Relaxed structures from a DFT study of an O vacancy near the interface of SiO2 on Si0.75Ge0.25(001) strained to Si

They can include metastable forms and reference structures, such as a clean host or a free molecule. Learned potentials proposed many of the starting structures, and made any amorphous part.

A reaction's end (Ge20H9NO68Si113), relaxed in r2SCAN:
211
Lattice="10.8886 0 0 0 10.8886 0 0.5327 0.1803 30.2467" pbc="T T T"
O 8.332 2.709 0.245
O 2.819 8.196 0.155
Si 4.397 4.121 0.63
Si 1.66 7.103 0.596
Si 3.939 9.321 0.626
Si 1.286 1.276 0.702
Si 9.141 9.109 0.739
Si 7.25 1.57 0.76
Si 9.451 3.779 0.824
Si 7.456 7.38 0.753
Si 2.812 5.416 1.847
Si 5.584 8.202 1.937
Si 2.827 0.036 1.968
Si 5.677 2.77 2.044
Si 8.325 5.522 1.956
Si 0.094 8.204 1.96
Si 8.289 10.85 2.091
Si 0.052 2.607 2.168
Si 4.216 1.399 3.32
Si 1.502 4.066 3.316
Si 4.207 6.773 3.255
Si 1.471 9.549 3.34
Si 7.001 4.147 3.387
Si 9.701 6.801 3.369
Si 6.853 9.546 3.405
Si 9.617 1.275 3.51
Si 2.87 8.165 4.65
Si 2.875 2.752 4.706
Ge 5.535 5.44 4.737
Si 8.295 8.178 4.706
Si 8.31 2.749 4.771
Ge 0.138 5.403 4.755
Ge 0.123 10.814 4.835
Ge 5.506 10.902 4.786
Ge 1.52 1.385 6.147
Si 4.193 4.068 6.149
Ge 1.537 6.823 6.125
Ge 6.944 6.829 6.143
Si 4.153 9.489 6.138
Ge 6.932 1.399 6.17
Si 9.661 4.048 6.175
Si 9.61 9.467 6.184
Si 5.546 2.743 7.543
Si 2.868 5.431 7.535
Si 8.3 5.415 7.519
Si 11.002 8.14 7.525
Si 5.54 8.178 7.528
Si 2.841 10.859 7.53
Si 8.291 10.871 7.541
Si 11.012 2.71 7.555
Si 4.185 1.364 8.867
Si 9.636 1.35 8.915
Si 1.514 4.052 8.89
Si 6.945 4.066 8.897
Si 4.2 6.809 8.911
Si 9.65 6.776 8.877
Si 1.473 9.497 8.886
Si 6.917 9.518 8.892
Si 8.293 8.141 10.22
Si 2.879 2.717 10.268
Si 8.291 2.722 10.289
Ge 5.568 5.415 10.294
Ge 11.002 5.385 10.265
Si 2.84 8.177 10.274
Ge 10.988 10.836 10.298
Ge 5.523 10.891 10.265
Ge 1.534 1.344 11.678
Ge 6.888 1.39 11.708
Si 4.214 4.039 11.697
Si 9.652 4.042 11.691
Ge 1.5 6.771 11.681
Ge 6.974 6.807 11.699
Si 9.589 9.447 11.654
Si 4.166 9.54 11.671
Si 11.028 2.693 13.033
Si 10.919 8.075 13.028
Si 5.552 8.214 12.995
Si 8.213 10.792 12.997
Si 2.907 5.409 13.066
Si 8.333 5.399 13.094
Si 2.861 10.866 13.126
Si 5.527 2.748 13.173
Si 9.605 1.264 14.243
Si 1.429 9.397 14.317
Si 1.537 4.032 14.39
Si 4.267 6.862 14.37
Si 6.862 9.498 14.446
Si 6.979 4.103 14.504
Si 9.614 6.771 14.522
Si 4.187 1.357 14.566
Si 10.895 10.718 15.565
Si 8.36 2.604 15.705
Si 2.815 8.128 15.714
Ge 11.074 5.376 15.816
Ge 5.79 5.737 15.836
Si 8.207 8.166 15.846
Si 2.998 2.913 15.9
Ge 5.559 10.857 15.954
O 1.054 0.837 16.328
Si 10.063 3.581 16.972
Si 4.231 4.521 16.985
Si 1.824 6.52 17.102
Si 9.428 9.695 17.061
Si 7.313 1.091 17.165
Si 3.959 9.532 17.17
Si 0.799 1.984 17.441
O 2.308 2.604 17.418
O 3.055 5.532 17.607
Ge 6.846 7.187 17.602
O 8.408 10.854 17.649
H 2.993 10.486 17.784
O 5.07 3.869 18.236
H 9.649 3.946 18.338
O 10.085 8.916 18.347
O 6.872 1.939 18.491
O 1.178 7.13 18.477
O 11.198 1.244 18.789
Si 5.234 8.553 18.86
Si 6.359 3.348 19.073
O 7.553 4.452 19.124
O 9.635 6.389 19.145
Si 10.684 7.64 19.152
Si 8.055 6.001 19.364
O 5.934 9.97 19.423
H 5.073 5.644 19.573
H 3.485 5.896 19.57
N 4.299 5.875 20.184
Si 10.919 1.3 20.376
O 5.823 3.145 20.571
O 11.048 8.162 20.64
O 9.33 1.267 20.746
H 4.178 5.069 20.796
O 0.697 2.675 20.888
Si 5.615 10.452 20.949
O 4.603 0.832 21.029
O 7.836 6.288 20.956
O 0.68 10.826 20.982
Si 4.59 7.627 21.118
O 3.28 3.084 21.241
Si 4.712 2.376 21.463
O 1.644 5.08 21.597
Si 10.896 9.474 21.581
O 7.003 10.995 21.573
O 3.045 7.431 21.714
O 4.921 9.198 21.68
Si 8.569 0.302 21.824
Si 1.788 3.453 21.785
O 9.303 9.745 21.766
O 5.632 6.838 22.134
Si 7.066 6.182 22.39
Si 2.36 6.218 22.529
O 6.97 4.623 22.866
O 5.219 2.581 22.985
O 0.693 9.218 23.007
O 8.752 0.953 23.287
O 1.514 2.948 23.287
O 3.509 5.369 23.315
O 1.349 6.773 23.65
O 7.817 7.001 23.571
Si 6.21 3.555 23.825
H 1.952 3.366 24.038
Si 0.679 8.137 24.198
O 10.073 7.784 24.628
Si 8.087 1.234 24.723
O 7.222 2.604 24.651
O 5.325 4.395 24.891
Si 3.917 5.177 24.861
Si 8.607 7.251 24.958
O 7.166 10.844 25.151
O 2.726 4.258 25.494
O 1.457 8.734 25.462
O 4.035 6.606 25.586
O 9.311 1.463 25.755
O 8.701 5.838 25.762
O 7.931 8.395 25.895
O 5.419 8.868 25.959
Si 6.867 9.591 26.146
H 2.891 10.682 26.196
O 0.754 2.723 26.368
Si 4.539 7.696 26.671
Si 2.179 9.498 26.686
Si 2.031 3.609 26.808
Si 10.156 2.263 26.868
O 9.358 3.635 27.222
Si 8.965 5.213 27.233
O 3.248 8.43 27.319
O 3.124 2.667 27.529
O 5.298 4.186 27.649
O 6.921 10.212 27.649
O 1.627 4.82 27.79
O 5.411 6.87 27.772
O 1.074 9.971 27.775
O 10.179 6.057 27.929
O 5.36 1.474 27.97
O 10.36 1.221 28.101
O 7.607 5.382 28.085
Si 4.564 2.855 28.234
Si 6.022 5.477 28.338
Si 6.145 0.259 28.717
Si 0.581 5.552 28.777
Si 11.013 10.788 28.796
O 9.899 9.772 29.408
O 1.383 6.749 29.509
O 5.096 10.217 29.534
H 7.704 7.335 29.565
O 7.215 0.958 29.698
O 4.398 3.149 29.821
O 10.924 4.464 29.835
O 5.755 5.389 29.943
H 2.347 2.394 29.956
O 0.954 0.345 30.107

A reaction's end (Ge20H9NO68Si113), relaxed in r2SCAN:
211
Lattice="10.8886 0 0 0 10.8886 0 0.5327 0.1803 30.2467" pbc="T T T"
O 8.335 2.69 0.24
O 2.821 8.179 0.163
Si 1.673 7.075 0.603
Si 3.94 9.303 0.632
Si 1.283 1.253 0.697
Si 4.414 4.079 0.652
Si 7.454 7.355 0.743
Si 9.152 9.072 0.739
Si 7.261 1.544 0.759
Si 9.454 3.744 0.85
Si 2.819 5.388 1.845
Si 5.585 8.183 1.93
Si 2.828 0.027 1.964
Si 8.325 5.505 1.951
Si 0.101 8.18 1.96
Si 5.696 2.744 2.059
Si 8.3 10.826 2.082
Si 0.044 2.563 2.184
Si 4.202 6.762 3.247
Si 4.21 1.394 3.316
Si 1.493 4.05 3.304
Si 1.465 9.545 3.33
Si 7.002 4.143 3.388
Si 9.693 6.793 3.363
Si 6.849 9.539 3.39
Si 9.602 1.252 3.522
Si 2.864 8.164 4.633
Si 2.87 2.754 4.696
Ge 0.133 5.398 4.739
Ge 5.531 5.44 4.728
Si 8.29 8.18 4.693
Si 8.306 2.748 4.767
Ge 0.12 10.805 4.834
Ge 5.504 10.902 4.767
Ge 1.506 1.397 6.131
Si 4.177 4.081 6.137
Ge 1.521 6.833 6.103
Ge 6.93 6.843 6.126
Si 4.14 9.503 6.111
Ge 6.914 1.411 6.154
Si 9.65 4.06 6.158
Si 9.594 9.473 6.175
Si 11.001 2.732 7.534
Si 5.532 2.761 7.525
Si 8.29 5.435 7.494
Si 2.853 5.455 7.514
Si 5.524 8.206 7.497
Si 10.989 8.151 7.507
Si 2.832 10.877 7.503
Si 8.276 10.892 7.52
Si 4.163 1.391 8.841
Si 9.616 1.384 8.886
Si 1.491 4.085 8.865
Si 6.928 4.097 8.867
Si 9.629 6.799 8.856
Si 4.178 6.855 8.875
Si 1.459 9.523 8.852
Si 6.89 9.55 8.863
Si 2.861 2.758 10.232
Ge 10.979 5.418 10.246
Ge 5.555 5.473 10.239
Si 2.819 8.216 10.25
Si 8.268 8.178 10.182
Ge 5.499 10.925 10.24
Si 8.275 2.764 10.26
Ge 10.978 10.875 10.25
Ge 1.504 1.395 11.633
Si 4.187 4.121 11.627
Si 9.568 9.499 11.591
Ge 6.856 1.445 11.665
Si 9.622 4.086 11.676
Ge 1.467 6.822 11.653
Ge 6.947 6.857 11.663
Si 4.133 9.588 11.651
Si 8.204 10.85 12.927
Si 11.005 2.734 13.003
Si 2.875 5.457 13.026
Si 10.874 8.136 12.979
Si 5.521 8.257 12.964
Si 5.508 2.86 13.085
Si 8.306 5.465 13.068
Si 2.824 10.937 13.09
Si 9.571 1.313 14.207
Si 4.224 6.907 14.336
Si 1.363 9.47 14.264
Si 1.509 4.081 14.357
Si 6.87 9.555 14.361
Si 4.148 1.518 14.454
Si 6.944 4.176 14.471
Si 9.585 6.84 14.494
Si 2.754 8.202 15.633
Si 10.838 10.775 15.555
Ge 5.611 0.175 15.718
Si 8.365 2.701 15.655
Ge 11.064 5.443 15.769
Ge 5.72 5.766 15.821
Si 8.174 8.233 15.822
Si 2.965 3.007 15.898
O 0.974 0.939 16.284
Si 3.922 9.833 16.784
Si 10.038 3.674 16.971
Si 4.155 4.619 17.043
Si 7.284 1.219 17.093
Si 1.774 6.615 17.086
Si 9.359 9.774 17.066
Si 0.757 2.044 17.447
O 2.27 2.653 17.403
Ge 6.771 7.238 17.539
H 2.996 10.75 17.502
O 3.007 5.665 17.64
O 8.328 10.948 17.606
O 4.937 3.967 18.32
H 9.543 4.081 18.298
O 6.782 2.062 18.395
O 0.995 7.188 18.394
Si 5.132 8.79 18.365
O 9.95 9.013 18.399
O 11.211 1.244 18.785
Si 6.252 3.422 19.084
Si 10.542 7.691 19.143
O 7.436 4.536 19.178
O 9.435 6.495 19.188
H 4.097 8.137 19.197
O 5.83 9.984 19.278
Si 7.852 6.102 19.448
H 4.207 6.222 19.606
N 4.938 6.289 20.303
Si 10.929 1.231 20.374
O 5.772 3.058 20.574
O 11.022 8.133 20.623
O 9.335 1.154 20.715
H 5.085 5.355 20.673
Si 5.638 10.322 20.85
O 0.669 2.599 20.941
O 0.705 10.762 20.983
O 4.649 0.688 21.134
O 7.693 6.353 21.062
O 3.254 2.891 21.337
O 7.058 10.775 21.445
Si 4.722 2.264 21.514
O 5.046 8.963 21.499
Si 4.682 7.388 21.611
Si 10.938 9.411 21.61
O 1.642 4.965 21.669
Si 8.578 0.212 21.808
Si 1.78 3.334 21.849
O 9.366 9.692 21.89
O 3.101 7.308 22.004
Si 7.165 6.132 22.585
Si 2.331 6.045 22.665
O 5.689 6.788 22.742
O 5.296 2.514 23.009
O 7.091 4.545 22.958
O 0.779 9.084 22.998
O 8.643 0.95 23.236
O 1.467 2.847 23.354
O 3.479 5.175 23.41
O 8.112 6.933 23.616
O 1.3 6.628 23.76
Si 6.268 3.481 23.879
H 1.955 3.221 24.096
Si 0.776 8.081 24.258
Si 8.097 1.16 24.732
O 7.227 2.524 24.756
O 5.387 4.335 24.934
Si 3.957 5.066 24.941
O 10.204 7.858 24.868
Si 8.752 7.219 25.067
O 7.216 10.742 25.16
O 1.683 8.737 25.402
O 2.798 4.129 25.588
O 4.042 6.517 25.629
O 9.369 1.381 25.708
O 8.808 5.779 25.817
O 7.956 8.307 25.969
O 5.448 8.788 25.954
Si 6.894 9.51 26.173
H 3.004 10.671 26.334
O 0.784 2.635 26.39
Si 4.575 7.621 26.688
Si 2.274 9.46 26.72
Si 10.18 2.174 26.855
Si 2.047 3.514 26.875
O 9.386 3.541 27.234
Si 8.998 5.118 27.278
O 3.308 8.368 27.369
O 3.107 2.563 27.633
O 5.257 4.138 27.673
O 1.09 9.882 27.748
O 6.926 10.154 27.666
O 1.629 4.748 27.82
O 5.467 6.81 27.779
O 5.391 1.434 27.966
O 10.178 5.974 28.011
O 10.36 1.124 28.08
O 7.614 5.262 28.088
Si 4.569 2.79 28.275
Si 6.035 5.405 28.351
Si 6.159 0.218 28.723
Si 0.607 5.49 28.822
Si 11.047 10.714 28.778
O 9.936 9.709 29.407
O 1.408 6.709 29.514
O 5.095 10.196 29.538
H 7.702 7.308 29.554
O 7.229 0.919 29.702
O 4.439 3.075 29.865
O 10.982 4.409 29.897
H 2.33 2.416 29.989
O 5.771 5.337 29.955
O 1.007 0.308 30.062

A reaction's end (Ge20H9NO68Si113), relaxed in HSE06:
211
Lattice="10.8886 0 0 0 10.8886 0 0.5327 0.1803 30.2467" pbc="T T T"
O 2.828 8.192 0.18
O 8.331 2.713 0.275
Si 4.408 4.13 0.64
Si 1.67 7.098 0.616
Si 3.945 9.316 0.649
Si 1.292 1.269 0.718
Si 7.252 1.571 0.778
Si 9.451 3.78 0.848
Si 7.47 7.381 0.784
Si 9.155 9.114 0.758
Si 2.826 5.42 1.865
Si 2.824 0.025 1.987
Si 8.33 5.521 1.982
Si 0.101 8.2 1.975
Si 5.592 8.201 1.955
Si 5.677 2.769 2.055
Si 8.294 10.851 2.105
Si 0.059 2.603 2.179
Si 4.215 1.397 3.328
Si 1.512 4.064 3.322
Si 4.215 6.776 3.271
Si 7.002 4.144 3.399
Si 9.707 6.803 3.383
Si 1.474 9.541 3.356
Si 6.86 9.546 3.415
Si 9.621 1.276 3.521
Si 2.88 2.751 4.714
Ge 5.539 5.438 4.749
Si 2.877 8.163 4.662
Si 8.301 8.179 4.713
Si 8.314 2.749 4.778
Ge 0.146 5.4 4.761
Ge 0.125 10.812 4.844
Ge 5.509 10.903 4.791
Ge 1.542 6.82 6.133
Si 4.158 9.489 6.145
Ge 1.523 1.384 6.153
Ge 6.936 1.399 6.175
Si 9.665 4.047 6.179
Si 4.195 4.066 6.157
Ge 6.949 6.829 6.15
Si 9.612 9.465 6.192
Si 5.549 2.743 7.546
Si 2.872 5.428 7.54
Si 8.306 5.413 7.521
Si 11.004 8.139 7.527
Si 5.543 8.179 7.532
Si 2.845 10.857 7.533
Si 8.294 10.87 7.544
Si 11.013 2.711 7.558
Si 4.188 1.365 8.865
Si 9.637 1.351 8.914
Si 1.516 4.051 8.889
Si 6.95 4.064 8.895
Si 4.202 6.811 8.91
Si 9.653 6.776 8.875
Si 1.476 9.495 8.883
Si 6.92 9.517 8.892
Si 8.296 8.14 10.214
Si 2.882 2.716 10.261
Si 8.293 2.722 10.286
Ge 5.571 5.415 10.288
Ge 11.005 5.387 10.262
Si 2.841 8.177 10.271
Ge 10.99 10.835 10.292
Ge 5.527 10.892 10.263
Si 9.591 9.446 11.646
Ge 1.537 1.343 11.669
Ge 6.89 1.391 11.709
Si 4.215 4.037 11.688
Si 9.652 4.043 11.683
Ge 1.502 6.773 11.681
Ge 6.975 6.808 11.691
Si 4.164 9.541 11.664
Si 11.029 2.694 13.017
Si 10.919 8.081 13.023
Si 5.549 8.215 12.982
Si 8.218 10.786 12.99
Si 2.912 5.406 13.056
Si 8.333 5.399 13.082
Si 2.862 10.866 13.118
Si 5.523 2.75 13.165
Si 9.614 1.263 14.227
Si 1.432 9.403 14.311
Si 1.538 4.03 14.372
Si 4.267 6.863 14.357
Si 6.858 9.495 14.431
Si 6.976 4.106 14.487
Si 9.607 6.775 14.505
Si 4.182 1.357 14.557
Si 10.892 10.719 15.556
Si 8.359 2.603 15.671
Si 2.819 8.127 15.7
Ge 11.072 5.377 15.784
Ge 5.79 5.739 15.822
Si 8.192 8.159 15.831
Si 2.987 2.912 15.889
Ge 5.556 10.852 15.936
O 1.034 0.82 16.355
Si 10.054 3.585 16.936
Si 4.223 4.523 16.967
Si 9.412 9.691 17.033
Si 7.313 1.095 17.134
Si 1.818 6.518 17.078
Si 3.965 9.526 17.159
Si 0.786 1.994 17.438
O 2.293 2.609 17.398
O 3.047 5.534 17.585
Ge 6.842 7.183 17.597
O 8.404 10.858 17.614
H 2.996 10.48 17.765
O 5.072 3.883 18.216
H 9.618 3.97 18.288
O 10.07 8.908 18.312
O 6.871 1.955 18.449
O 1.161 7.13 18.443
O 11.182 1.299 18.804
Si 5.228 8.549 18.858
Si 6.352 3.349 19.053
O 7.545 4.452 19.128
O 9.628 6.394 19.139
Si 10.675 7.645 19.126
Si 8.055 5.997 19.368
O 5.922 9.963 19.423
H 3.478 5.925 19.539
H 5.06 5.646 19.559
N 4.283 5.883 20.162
Si 10.909 1.317 20.389
O 5.803 3.124 20.542
O 11.049 8.18 20.603
O 9.323 1.273 20.765
H 4.139 5.073 20.76
O 0.684 2.678 20.93
Si 5.609 10.438 20.949
O 4.599 0.817 21.035
O 7.852 6.276 20.961
O 0.674 10.835 20.965
Si 4.586 7.619 21.107
O 3.273 3.071 21.247
Si 4.706 2.365 21.453
O 1.645 5.069 21.631
Si 10.896 9.48 21.557
O 7.002 10.973 21.568
O 3.048 7.416 21.712
O 4.915 9.185 21.674
O 9.306 9.742 21.748
Si 8.564 0.29 21.826
Si 1.79 3.444 21.811
O 5.64 6.828 22.102
Si 7.069 6.177 22.387
Si 2.363 6.218 22.544
O 6.96 4.623 22.868
O 5.225 2.576 22.966
O 0.693 9.218 22.98
O 8.741 0.92 23.296
O 1.539 2.933 23.312
O 3.509 5.378 23.336
O 7.806 6.992 23.579
O 1.353 6.79 23.654
Si 6.205 3.547 23.816
H 1.96 3.365 24.061
Si 0.673 8.153 24.183
O 7.221 2.598 24.634
O 10.065 7.799 24.6
Si 8.085 1.233 24.727
O 5.313 4.366 24.889
Si 3.92 5.171 24.875
Si 8.608 7.262 24.955
O 7.163 10.855 25.181
O 1.435 8.764 25.447
O 2.721 4.269 25.513
O 4.064 6.595 25.596
O 9.313 1.483 25.747
O 8.725 5.86 25.772
O 7.934 8.408 25.888
O 5.425 8.866 25.985
Si 6.868 9.595 26.165
H 2.891 10.685 26.198
O 0.759 2.724 26.387
Si 4.54 7.692 26.682
Si 2.17 9.502 26.678
Si 2.033 3.613 26.825
Si 10.156 2.268 26.868
O 9.362 3.644 27.22
Si 8.974 5.223 27.238
O 3.232 8.421 27.298
O 3.134 2.678 27.54
O 5.319 4.181 27.664
O 6.915 10.214 27.668
O 1.623 4.811 27.813
O 5.398 6.866 27.793
O 1.071 9.973 27.773
O 10.186 6.054 27.948
O 5.356 1.474 28.003
O 10.35 1.212 28.089
O 7.611 5.4 28.077
Si 4.57 2.862 28.25
Si 6.03 5.479 28.348
Si 6.146 0.26 28.74
Si 0.583 5.547 28.8
Si 11.015 10.791 28.795
O 9.915 9.775 29.428
O 1.393 6.735 29.535
H 7.725 7.324 29.597
O 5.107 10.219 29.565
O 7.216 0.96 29.717
O 4.393 3.172 29.831
O 10.919 4.471 29.861
H 2.39 2.39 29.998
O 5.774 5.386 29.952
O 0.962 0.366 30.092

A reaction's end (Ge20H9NO68Si113), relaxed in HSE06:
211
Lattice="10.8886 0 0 0 10.8886 0 0.5327 0.1803 30.2467" pbc="T T T"
O 2.815 8.198 0.166
O 8.315 2.72 0.279
Si 1.652 7.107 0.598
Si 3.935 9.321 0.633
Si 1.283 1.28 0.719
Si 4.414 4.139 0.658
Si 7.242 1.571 0.777
Si 7.465 7.384 0.785
Si 9.153 9.117 0.762
Si 9.428 3.791 0.856
Si 2.817 5.431 1.856
Si 5.585 8.21 1.946
Si 2.823 0.035 1.978
Si 8.321 5.531 1.996
Si 0.101 8.207 1.976
Si 5.683 2.778 2.068
Si 8.293 10.858 2.103
Si 0.05 2.615 2.177
Si 4.215 1.405 3.325
Si 1.51 4.074 3.317
Si 4.21 6.785 3.263
Si 7.003 4.152 3.413
Si 9.71 6.811 3.385
Si 1.478 9.551 3.352
Si 6.859 9.552 3.409
Si 9.62 1.285 3.52
Si 2.883 2.764 4.708
Ge 5.537 5.452 4.747
Si 2.882 8.176 4.658
Si 8.306 8.192 4.708
Si 8.323 2.76 4.783
Ge 0.153 5.412 4.76
Ge 0.131 10.824 4.839
Ge 5.515 10.914 4.786
Ge 1.531 1.396 6.148
Ge 1.551 6.833 6.128
Ge 6.957 6.841 6.143
Si 4.167 9.502 6.139
Ge 6.943 1.409 6.172
Si 4.2 4.078 6.155
Si 9.677 4.059 6.178
Si 9.62 9.477 6.188
Si 5.562 2.758 7.542
Si 2.884 5.446 7.538
Si 8.319 5.429 7.514
Si 5.558 8.196 7.523
Si 11.017 8.153 7.523
Si 2.859 10.873 7.526
Si 8.306 10.885 7.541
Si 0.14 2.726 7.554
Si 4.202 1.38 8.86
Si 9.653 1.368 8.907
Si 1.532 4.066 8.886
Si 6.968 4.08 8.888
Si 4.221 6.83 8.9
Si 9.668 6.789 8.87
Si 1.494 9.51 8.875
Si 6.934 9.533 8.887
Si 8.315 8.159 10.206
Si 2.904 2.737 10.257
Si 8.319 2.744 10.28
Ge 5.591 5.436 10.275
Ge 11.022 5.403 10.259
Si 2.868 8.199 10.262
Ge 5.543 10.909 10.259
Ge 11.013 10.855 10.281
Si 9.619 9.464 11.631
Ge 1.558 1.363 11.66
Ge 6.913 1.412 11.692
Si 4.241 4.064 11.679
Si 9.678 4.058 11.689
Ge 1.536 6.788 11.663
Ge 6.997 6.826 11.681
Si 4.183 9.564 11.669
Si 11.066 2.711 13.024
Si 10.963 8.102 12.996
Si 5.572 8.228 12.976
Si 8.25 10.814 12.967
Si 5.558 2.78 13.146
Si 2.936 5.426 13.053
Si 8.357 5.425 13.075
Si 2.881 10.9 13.121
Si 9.643 1.277 14.222
Si 1.446 9.43 14.306
Si 1.586 4.04 14.385
Si 4.288 6.88 14.356
Si 6.902 9.515 14.398
Si 4.207 1.416 14.543
Si 7.005 4.125 14.481
Si 9.671 6.79 14.473
Si 10.923 10.752 15.573
Si 8.414 2.639 15.66
Si 2.83 8.153 15.689
Ge 11.104 5.38 15.781
Ge 5.798 5.733 15.818
Si 8.3 8.214 15.768
Si 3.046 2.962 15.936
Ge 5.609 10.908 15.869
O 1.093 0.884 16.294
Si 10.099 3.593 16.969
Si 7.332 1.157 17.101
Si 4.236 4.594 17.066
Si 1.813 6.555 17.08
Si 3.994 9.614 17.076
Si 9.438 9.747 17.069
O 2.34 2.621 17.43
Si 0.841 1.987 17.453
Ge 6.995 7.16 17.468
O 3.056 5.618 17.627
O 8.388 10.896 17.617
H 3.075 10.531 17.798
H 9.634 3.999 18.305
O 6.811 2.041 18.363
O 5.051 4.046 18.371
O 1.109 7.171 18.414
O 10.013 8.929 18.365
Si 5.383 8.545 18.561
O 0.388 1.186 18.777
Si 6.345 3.398 19.101
O 7.566 4.474 19.176
O 9.598 6.419 19.238
Si 10.651 7.663 19.16
H 3.743 7.004 19.322
Si 8.021 6.029 19.411
O 5.971 9.703 19.547
H 5.201 6.38 19.643
N 4.677 7.251 19.651
Si 11.021 1.228 20.372
O 5.877 3.029 20.576
O 11.086 8.155 20.625
H 3.575 9.006 20.594
O 9.442 1.219 20.743
O 0.769 2.602 20.88
O 7.638 6.388 20.948
O 4.689 0.712 21.044
Si 5.738 10.364 21.032
O 0.782 10.769 21.004
O 3.323 2.945 21.223
O 7.141 0.135 21.445
Si 4.354 7.951 21.397
Si 4.758 2.275 21.462
Si 10.989 9.429 21.616
O 1.632 4.935 21.684
Si 8.675 0.28 21.826
Si 1.862 3.324 21.809
O 9.408 9.728 21.825
O 2.938 7.292 21.912
O 5.332 9.166 22.028
O 5.35 6.731 22.08
Si 6.825 6.206 22.373
Si 2.306 6.039 22.663
O 6.849 4.632 22.818
O 5.241 2.493 22.989
O 0.794 9.088 23.022
O 8.788 0.92 23.295
O 1.613 2.75 23.294
O 3.458 5.202 23.422
O 7.54 7.003 23.601
Si 6.196 3.521 23.8
O 1.256 6.591 23.762
H 2.023 3.171 24.053
Si 0.581 7.994 24.192
O 9.906 7.733 24.375
O 7.275 2.616 24.59
Si 8.097 1.23 24.711
O 5.334 4.297 24.932
Si 3.935 5.088 24.943
Si 8.479 7.245 24.892
O 7.146 10.864 25.152
O 2.756 4.197 25.613
O 4.086 6.552 25.591
O 1.199 8.549 25.563
O 8.66 5.863 25.742
O 9.304 1.455 25.762
O 7.916 8.418 25.87
O 5.403 8.866 25.981
H 2.719 10.537 25.963
Si 6.847 9.605 26.14
O 0.739 2.703 26.422
Si 2.058 9.409 26.627
Si 4.519 7.681 26.665
Si 10.127 2.261 26.881
Si 2.011 3.575 26.893
O 9.329 3.645 27.196
Si 8.932 5.224 27.203
O 3.188 8.399 27.247
O 3.082 2.634 27.648
O 6.903 10.228 27.645
O 5.244 4.195 27.687
O 1.592 4.798 27.848
O 5.366 6.878 27.805
O 1.067 9.994 27.769
O 10.151 6.052 27.915
O 5.356 1.488 28.005
O 10.313 1.216 28.115
O 7.57 5.39 28.053
Si 4.545 2.854 28.288
Si 5.994 5.485 28.349
Si 6.141 0.264 28.729
Si 0.539 5.564 28.793
Si 11.005 10.798 28.797
O 9.917 9.77 29.433
O 1.351 6.757 29.524
O 5.1 10.218 29.55
H 7.731 7.313 29.598
O 7.208 0.953 29.721
O 4.417 3.15 29.876
O 10.87 4.506 29.868
H 2.377 2.414 30.012
O 5.767 5.393 29.959
O 0.959 0.376 30.091
